First-principles data

| Compound | Space group | Case | Method | Average lattice thermal conductivity at 300 K (r2SCAN) [W m⁻¹ K⁻¹] | Minimum principal component of κph(300 K) from the BTE at the r²SCAN level [W m⁻¹ K⁻¹] | Anisotropy factor κ_lat(max)/κ_lat(min) at T = 300 K from the BTE with the r2SCAN meta-GGA | ⟨Γ/ω⟩ (phonon BTE, r2SCAN, 300 K) [%] | Relative coherence contribution to the lattice thermal conductivity at 300 K (BTE, r2SCAN) [%] |
|---|---|---|---|---|---|---|---|---|
| Y2ZrO5 | Cmcm, No. 63 | temperature: 300 | Boltzmann equation in r2SCAN | 11.29 | 8.60 | 1.57 | 1.78 | 3.84 |